DFT results

Sb2Po2Se [R-3m] / r²SCAN+rVV10 / absorption cross section per particle volume (C_abs/V) for a small sphere immersed in water, 400 to 700 nm: 6.9 μm²/μm³ / absorption cross section per particle volume (C_abs/V) for a small sphere immersed in water, 700 to 1350 nm: 1.5 μm²/μm³
Pt3PdFe2 [Fddd] / DFT (r2SCAN) / NN Fe–Pt separation: 2.69 angstrom / NN Pd–Pt separation: 2.70 angstrom
ZnGa2Te4 [P-42m] / r²SCAN+rVV10 / number of 3d electrons per zinc atom in filled states: 10 / occupied Zn 3d band center relative to the valence band maximum: -6.91 eV / number of 4s electrons per gallium atom in filled states: 1.2 / occupied Ga 4s band center relative to the valence band maximum: -6.98 eV / number of 4p electrons per gallium atom in filled states: 1.9 / number of 5s electrons per tellurium atom in filled states: 1.7
CoFe3 [P2/m] / DFT (r2SCAN) / CIELAB lightness: 78 / a* value: 0.00 / CIE b*: 1 / C*: 1
V2PuCaO8 [I-4m2] / r²SCAN shifted to the HSE06 gap / static index of refraction (electronic only): 2.09 / ε∞: 4.35 / optical constant n at 589 nm: 2.16 / long-wavelength refractive-index anisotropy: 0.183 / refractive-index anisotropy at 589 nm: 0.200 / Abbe number: 19
Mg2Ag5In [Pbam] / DFT (r2SCAN) / plasma frequency: 7.23 eV / rms electron group velocity at EF: 11.9 ×10⁵ m/s / ρλ: 11.6 ×10⁻¹⁶ Ω m² / lowest plasma frequency ωp: 7.11 eV / largest principal plasma frequency: 7.45 eV / electrical resistivity times electron mean free path (ρ·λ) for transport along the best axis: 10.9 ×10⁻¹⁶ Ω m²
Rh6MoNb [P4/mmm] / DFT (r2SCAN) / number of 4d electrons per niobium atom in filled states: 4.0 / niobium 4d band centre (filled states only, Fermi level at zero): -3.45 eV / number of 4d electrons per molybdenum atom in filled states: 5.0 / molybdenum 4d band centre (filled states only, Fermi level at zero): -3.52 eV / number of 4d electrons per rhodium atom in filled states: 8.2 / rhodium 4d band centre (filled states only, Fermi level at zero): -3.27 eV
double perovskite WMgCa2O6 / DFT (r2SCAN) / single-crystal elastic constant C44: 106 GPa / single-crystal elastic constant C55: 90.9 GPa / single-crystal elastic constant C66: 77.2 GPa / single-crystal elastic constant C15: 3.5 GPa / single-crystal elastic constant C25: -3.3 GPa / single-crystal elastic constant C35: 5.5 GPa
GaCo2Zr6 [Immm] / DFT (r2SCAN) / N_4d(EF) of Zr in states/(eV·Zr atom): 0.88 / N_3d(EF) of Co in states/(eV·Co atom): 0.48 / N_4s(EF) of Ga in states/(eV·Ga atom): 0.015 / N_4p(EF) of Ga in states/(eV·Ga atom): 0.19
ScSr3As3 [Pnma] / r²SCAN+rVV10 / atomic volume: 29.5 Å³ per atom
Pt3Fe3V2 [Pmmm] / DFT (r2SCAN) / logarithmic volume derivative of the magnetic moment: 1.08 / bulk modulus of elasticity: 189 GPa
ZnAg8Ca3 [R3m] / DFT (r2SCAN) / real part of the relative permittivity at 633 nm: -13 / imaginary part of the dielectric function at 633 nm: 6.8
K2MoOCl5 [I4mm] / r²SCAN+U+rVV10 shifted to the HSE06 gap / photon energy at which the direct absorption coefficient reaches 1 μm⁻¹: 3.08 eV / calculated onset–gap separation (E_onset − E_gap): 0.08 eV / photon energy at which the direct absorption coefficient reaches 10 μm⁻¹: 3.39 eV / direct optical absorption coefficient α at λ = 589 nm: 0.00 per μm / photovoltaic efficiency limit of a 0.5 μm film from direct optical transitions: 3.6 %
ZnAl2Cl8 [C2/m] / r²SCAN+rVV10 / average Bader charge of Zn: 1.24 e / average Bader charge of Al: 2.46 e / average Bader charge of Cl: -0.77 e
Al3Au2NiZr2Hf [Amm2] / DFT (r2SCAN) / absolute value of the nuclear quadrupole coupling constant of zirconium: 26.4 MHz / highest-frequency Zr NQR line: 6.99 MHz / EFG Vzz (Ni): -1.93 ×10²¹ V/m² / Ni quadrupolar asymmetry parameter ηQ: 0.01 / absolute value of the nuclear quadrupole coupling constant of nickel: 7.55 MHz / highest-frequency Ni NQR line: 3.77 MHz
NiHgO2 [R-3m] / r²SCAN+U / mean atoms-in-molecules (AIM) basin volume for Hg: 19.7 Å3 / mean atoms-in-molecules (AIM) basin volume for Ni: 9.0 Å3 / mean atoms-in-molecules (AIM) basin volume for O: 11.5 Å3